CuRb2S4V [Fddd, orthorhombic]; the RPA on formation and cohesion (on r2SCAN's orbitals); random-phase-approximation (RPA) formation energy: -1.149 eV per atom